At the RPBE//rev-vdW-DF2 level, *CH<sub>3</sub>N → *CH<sub>3</sub> + *N over W(110) (remark: not checked against measurements) shows a reaction energy (each species adsorbed separately) of -0.41 eV.
At the transition-state theory on RPBE//r²SCAN+rVV10 level, the reaction Te (adatom) + Si (top layer) → Te (top layer) + Si (adatom) (an adatom's exchange into the top layer) on clean Si(001)-2×1 with −3.0% in-plane biaxial strain (2.22 nm² cell) (remark: not checked against measurements) shows a log10 of the rate constant of crossing the barrier in s⁻¹ (400 °C) of 0.7, a log10 of the rate constant of crossing the barrier in s⁻¹ (600 °C) of 3.5, a log10 of the rate constant of crossing the barrier in s⁻¹ (800 °C) of 5.3 and a log10 of the rate constant of crossing the barrier in s⁻¹ (1000 °C) of 6.5.
At the ωB97X-D3(BJ) level, the gas-phase ligand exchange InCp + AlH3 → InH + AlH2Cp shows a In-C distance (reacting bond in the first reactant) of 2.59 Å, a In-C Mayer bond order (reacting bond in the first reactant) of 1.35, a Hirshfeld charge on the In in the first reactant of 0.23 e, a Al-H distance (reacting bond in the second reactant) of 1.59 Å, a Al-H Mayer bond order (reacting bond in the second reactant) of 0.95 and a Hirshfeld charge on the Al in the second reactant of 0.49 e.
At the rev-vdW-DF2 level, SiH<sub>3</sub> on the (111) surface of molybdenum shows a shortest bond from adsorbate Si to surface Mo of 2.46 Å, a shortest bond from adsorbate H to surface Mo of 1.96 Å and a longest Si-H bond length within the adsorbate of 1.64 Å.
According to r²SCAN on r²SCAN+rVV10 geometries, an Al atom (bonded to 2 C and Cl, and to N of the surface) of intact adsorbed AlMe2Cl on bare, unpassivated (10-10) AlN (coverage 1.08 per nm²) (remark: at best metastable, as a reacted form is lower) has a Bader charge of Al (ground state) of 2.32 e, a Bader charge of Al (with the core hole, counting its charge) of 2.32 e and an adsorbate's gain of Bader electrons with the core hole (which overstates the charge transfer) of 0.36.
At the PBE0-D3(BJ)//ωB97X-D3(BJ) level, the gas-phase dissociative electron attachment e⁻ + HNiPr2 → CH3CHNHCH(CH3)2⁻ + CH3 (parent molecule: diisopropylamine) (remark: not checked against measurements) shows a thermochemical threshold energy at 0 K of 3.78 eV.
At the RPBE//rev-vdW-DF2 level, cyclo[CCCHCHCH](ads) → CHCHCHCC(ads) on the Al-terminated (110) surface of Al<sub>3</sub>Ta (remark: not checked against measurements) shows a reaction energy (each species adsorbed separately) of 0.19 eV.
At the r²SCAN-D4//ωB97X-D3(BJ) level, the gas-phase dissociative electron attachment e⁻ + C6H5Br → C6H4Br (SMILES Brc1[c]cccc1) + H⁻ (parent molecule: bromobenzene) (remark: not checked against measurements) shows a thermochemical threshold energy at 0 K of 3.94 eV.
According to transition-state theory on r²SCAN+rVV10, the reaction Si-CH3 + NH3 → Si-NH2 + CH4 of one molecule with one Si-CH3 bond in organosilicate glass (SiCOH) with two methyl groups to three Si (modelled as Si27C18O45H54) (at one 1.83 Å bond picked for a low transition state, with the attacked Si bonded to 3 O and 1 C, and the leaving C to 3 H and 1 Si at angles of 110°, 110° and 112° to the bond) (remark: not checked against measurements; the glass is a bond-switching model; may be several orders of magnitude too high; no tunnelling or back reaction) has a log10 of the rate constant in s⁻¹ (once the molecule is beside the bond, 25 °C) of -8.7 and a log10 of the rate per bond in s⁻¹ (in equilibrium with the gas at 1 bar, 25 °C) of -23.7.
At the PBEsol + transition-state theory with r²SCAN vibrations level, the Si vacancy on Si/Ti-terminated FeB-type TiSi(001) (ideal cut, lowest-energy termination) (remark: the same calculation in r2SCAN missed its lab check on pure metals' adatoms; this ideal face wouldn't be stable in equilibrium) shows a log10 of the defect's own diffusion coefficient in cm²/s at 300 °C (along [010]) of -21.0, a log10 of the surface mass-transport diffusivity δD in cm³/s at 100 °C (along [010], stoichiometric crystal) of -59.0, a log10 of the surface mass-transport diffusivity δD in cm³/s at 300 °C (along [010], stoichiometric crystal) of -41.4 and a log10 of the surface mass-transport diffusivity δD in cm³/s at 400 °C (along [010], stoichiometric crystal) of -36.5.
According to r²SCAN ΔSCF on HSE06 geometries, a Si atom (bonded to 4 C at 1.84 to 1.99 Å; bonded to the added C; 3.2 Å into the 4H-SiC from the interface at the Si face (0001) of 4H-SiC) at interstitial C (charge +2; 4.2 Å into the 4H-SiC from the interface at the Si face (0001) of 4H-SiC) in a stack of SiO2 on the polar faces of 4H-SiC (remark: atoms' shifts narrowly missed their lab check; one small model of the interface; a final state kept from drawing electrons into an empty level; the frozen core made Si's shifts 12% too large in test molecules) has a core-level Si 2p binding-energy shift (relative to the mean line inside the 4H-SiC without the defect) of 1.53 eV.
According to HSE06 on r²SCAN geometries, an O atom (bonded to 4 In; 3.78 Å from the defect) at an O vacancy (charge 0; the missing O was bonded to 3 In and 1 Zn; nearest metals In at 1.7 Å, In at 1.8 Å, In at 2.7 Å, Zn at 2.7 Å and In at 3.6 Å) in amorphous In-Ga-Zn oxide (In:Ga:Zn = 5:1:3) (remark: such values missed their lab check; a learned potential made the glass) has a quadrupole coupling C_Q of ¹⁷O of 4.51 MHz.
According to r²SCAN on r²SCAN+rVV10 geometries, a vacancy of oxygen at the 180-degree domain wall on (010) in polar orthorhombic (Pca21) HfO<sub>2</sub> (with the tetragonal pattern kept and the polar layers in register, charge +1, defect at (0.25, 0.75, 0.25) of the non-polar parent's cell, 3-fold O site, one defect per 53 Å² of wall, wall moving with oxygen staying in its cation tetrahedron) (remark: not checked against measurements; a lower form on the path isn't counted; uncorrected for its images' field, which can attract the wall) has a barrier for the wall to step through the defect (easier direction) of 0.028 eV, a barrier for the wall to step through the defect (harder direction) of 0.029 eV, a highest overall climb for the wall to pass the defect (easier direction) of 0.356 eV and a highest overall climb for the wall to pass the defect (harder direction) of 0.364 eV.
At the r²SCAN+rVV10 level, epitaxial Rh strained to the in-plane lattice of Ta(110) (remark: this method missed its lab check on wetting) shows an energy per atom to add monolayer 1 from the unstrained bulk metal (negative if it wets) of -0.83 eV, an energy per atom to add monolayer 2 from the unstrained bulk metal of 0.72 eV, an energy per atom to add monolayer 3 from the unstrained bulk metal of 0.24 eV, a change in surface energy from the first monolayer, against the bulk metal of -1.74 J/m², a binding energy per atom of the first monolayer against free atoms (positive if bound) of 6.62 eV and an energy per atom to bury the first monolayer under the substrate's top layer of 0.37 eV.
According to a mean-field microkinetic model on r²SCAN+rVV10//rev-vdW-DF2 (worse than guessing on published processes), thermal atomic layer deposition of rhodium from Rh(cod)Cp and N<sub>2</sub>H<sub>4</sub> on the Rh(111) surface (doses: 10 Pa for 2 s then 100 Pa for 10 s, with 5 s purges, cod: 1,5-cyclooctadiene) (remark: this model missed its lab check; the model has no sink for the precursor's carbon, so any that stays limits growth; the slab's lower magnetic state isn't used; near this end, the cycles swing, perhaps falsely, and their mean is taken) has a lowest temperature of the ALD window (scanned from 50 to 400 °C) of 350 °C.
According to CCSD(T)//ωB97X-D3(BJ), the gas-phase dissociative ionization e⁻ + NO3 → NO2 + O⁺ + 2 e⁻ (parent molecule: the neutral radical of the nitrato ligand) (remark: not checked against measurements) has a thermochemical threshold energy at 0 K of 15.47 eV.
At the HSE06-D3(BJ)//r²SCAN+rVV10 level, the reaction N2H4(g) → N2H3* + H* (dissociative adsorption; N2H3 goes to the Ga atom and H to the N atom) at two bonded surface atoms (bare Ga and bare N) on unpassivated clean GaN(10-10) surface (1.32 nm² cell) (remark: not checked against measurements) shows an adsorption energy before reaction (negative if bound) of -2.11 eV and a reaction energy (from the separated reactants to the product) of -3.13 eV.
At the LAK level, the Ca-Pd compound Ca<sub>3</sub>Pd<sub>2</sub> (space group R-3) (r2SCAN structure) shows a mean Fermi velocity of 4.78 ×10⁵ m/s.
According to detailed balance with unit sticking on RPBE//rev-vdW-DF2, adsorbed CH<sub>2</sub>CCH<sub>2</sub> on β-phase Mo<sub>2</sub>N(001) with a mixed Mo–N termination (remark: the same calculation in rev-vdW-DF2 missed its lab check on binding energies) has a log10 of the desorption rate constant in s⁻¹ (200 °C) of -0.8, a log10 of the desorption rate constant in s⁻¹ (300 °C) of 2.5 and a log10 of the desorption rate constant in s⁻¹ (400 °C) of 4.8.
At the r2SCAN level, H_i in a-In-Ga-Zn-O (In:Ga:Zn = 1:2:1) (charge -1, as a hydroxyl whose O is bonded to Zn at 2.06 Å, In at 2.21 Å, In at 2.37 Å, with the next O 1.69 Å from H) (remark: a learned potential made the glass; this method's wavenumbers just missed their lab check) shows a harmonic O-H stretch wavenumber of 3208 cm-1, a O-H bond length of 0.990 Å and a Bader charge of H of 0.60 e.
At the r²SCAN+rVV10 level, bis(ethylcyclopentadienyl)ruthenium adsorbed on a full inhibitor layer of iodoethane (bound by EtI → C2H5* + I*; 2.7 per nm²) on Cu (111), bare (1.48 nm² cell) shows a shortest distance from the molecule's H to an inhibitor's I of 3.04 Å, a height of the precursor's Ru above the undisturbed layer's top heavy atom of 3.6 Å and a net Bader charge of the adsorbed molecule of -0.03 e.
At the r2SCAN level, a Zn atom (bonded to 5 O; to 4 O without the defect; 3.87 Å from the defect) at interstitial H (charge -1; as H on metal; nearest metals In at 1.8 Å, Ga at 2.3 Å, Ga at 2.7 Å, Zn at 2.8 Å and Zn at 3.0 Å) in amorphous indium gallium zinc oxide with an atomic ratio of In:Ga:Zn = 4:2:3 (remark: not checked against measurements; a learned potential made the glass; usually not the lowest form at this charge; without the cell's charged background, about 0.2 eV higher per unit of positive charge; with the core hole its sign may differ) shows an initial-state Zn 1s binding-energy shift (relative to its element's mean in the defect-free film) of -0.39 eV and an initial-state Zn 1s binding-energy shift (relative to the same atom without the defect) of -0.75 eV.
At the scalar-relativistic LDA level, a pair of neutral Ne and I atoms in vacuum (lowest electronic state found, relative to the separate atoms) (remark: not checked against measurements) shows an interaction energy (1.8 Å apart) of 3.628 eV, an interaction energy (2 Å apart) of 1.650 eV, an interaction energy (2.2 Å apart) of 0.690 eV, an interaction energy (2.4 Å apart) of 0.246 eV, an interaction energy (2.6 Å apart) of 0.053 eV and an interaction energy (2.8 Å apart) of -0.021 eV.
At the PBEsol level, perovskite (SrTiO<sub>3</sub>)_4 containing 1 Sr-site La and 1 Ti-site Al (lowest arrangement found, stress-free, space group P1) (remark: not checked against measurements) shows a lowest zone-center optical phonon (20-atom cell, no LO-TO splitting) of 45 cm-1 and a highest zone-center optical phonon (20-atom cell, no LO-TO splitting) of 809 cm-1.
According to r²SCAN+rVV10, Ce-substituted Pca2₁ Hf<sub>0.25</sub>Zr<sub>0.75</sub>O<sub>2</sub>, 6.25% of cation sites (stress-free, one quasi-random Zr23Hf7Ce2O64 cell) has a volume per cation site of 34.19 Å³ and a mean polar displacement of the anions from their fluorite sites of 0.280 Å.
At the ωB97M-V/SMD//B3LYP-D4 level, the aqueous reaction HF + GeH(GeH3)(SiH3)2 → GeHF(SiH3)2 + GeH4 (undissociated molecules at 1 mol/L in pure water, no explicit solvent) (remark: checked against only a few measurements; the continuum hydrates HF too weakly) shows a Gibbs energy of reaction at 25 °C of -11.8 kJ/mol and an electronic energy of reaction of 0.2 kJ/mol.
At the r²SCAN+rVV10 level, one NO molecule in vitreous Si<sub>4</sub>O<sub>5</sub>N<sub>2</sub> (at one cell's bottleneck, in a ring of 7 Si, 2 N and 5 O atoms, centred 1.81 Å from the nearest atom of the undisturbed glass, closest contact N to O 2.17 Å, at the transition state) (remark: a learned potential made the glass; the search can miss sites where the gas takes an electron or reacts) shows a Bader charge of the molecule of -0.08 e, a share of the free molecule's spin that stays on it of 0.94, a bond length in the molecule of 1.172 Å, a largest displacement of an atom of the glass of 0.53 Å and a strain energy of the glass of 0.92 eV.
According to r²SCAN on r²SCAN+rVV10 geometries, β-Si3N4(0001) with 6.0 OH and 6.0 NH per nm² (remark: the surface is metastable, as it has a lower form) has an electronic dielectric constant (in the middle of a thin slab, along its normal) of 4.0.
At the PBE0-D3(BJ)//ωB97X-D3(BJ) level, the dissociative attachment process e + RhOI → O + RhI⁻ in the gas phase (remark: not checked against measurements) shows a thermochemical threshold energy at 0 K of 2.06 eV.
At the ωB97X-D3(BJ) level, gaseous Ge(dmamp)2⁺ (doublet, cation of: bis(1-dimethylamino-2-methyl-2-propoxo)germanium) shows a Ge-O distance (center to ligand) of 1.783 Å, a Ge-N distance (center to ligand) of 2.142 Å, a N-Ge-N angle of 177 degrees, a smallest N-Ge-O angle of 88 degrees, a largest N-Ge-O angle of 94 degrees and a O-Ge-O angle of 113 degrees.
At the r2SCAN level, an In atom (bonded to 5 O; to 6 O without the defect; 2.51 Å from the defect) at an O vacancy (charge +2; the missing O was bonded to 2 In and 2 Zn; nearest metals Zn at 2.1 Å, In at 2.4 Å, In at 2.5 Å, Zn at 2.5 Å and In at 3.2 Å) in amorphous In-Ga-Zn oxide (In:Ga:Zn = 3:1:2) (remark: not checked against measurements; a learned potential made the glass; without the cell's charged background, about 0.2 eV higher per unit of positive charge; with the core hole its sign may differ) shows an initial-state In 1s binding-energy shift (relative to its element's mean in the defect-free film) of -0.15 eV and an initial-state In 1s binding-energy shift (relative to the same atom without the defect) of 0.14 eV.
According to LAK on r²SCAN geometries, an O atom (bonded to 2 Ga and 1 Zn; 3.64 Å from the defect) at an O vacancy holding one H (charge +1; as H on metal; the missing O was bonded to 1 In, 1 Ga and 1 Zn; nearest metals Ga at 2.0 Å, In at 2.1 Å, Zn at 2.7 Å, In at 3.1 Å and Ga at 3.4 Å) in amorphous InGaZnO4 (cooled at 270 K/ps) (remark: such values missed their lab check; a learned potential made the glass) has a quadrupole coupling C_Q of ¹⁷O of 5.02 MHz.